crystal	system	method	remark	Arrhenius Ea for molecular desorption at 250 °C [eV]	base-10 logarithm of the rate constant for desorption of the intact molecule in s⁻¹ at 150 °C	base-10 logarithm of the rate constant for desorption of the intact molecule in s⁻¹ at 250 °C	base-10 logarithm of the rate constant for desorption of the intact molecule in s⁻¹ at 350 °C
amorphous HfO2 with 6.7 OH per nm²	trichloro(cyclopentadienyl)hafnium adsorbed on a full inhibitor layer of butanethiol (bound by BuSH + OH* → C4H9S* + H2O; 3.3 per nm²), less one molecule per cell,, 1.19 nm² cell	transition-state theory on rev-vdW-DF2//r2SCAN+rVV10	not checked against measurements; one patch of a glass that a learned potential made; with estimated vibrations	1.31	2.8	5.8	7.8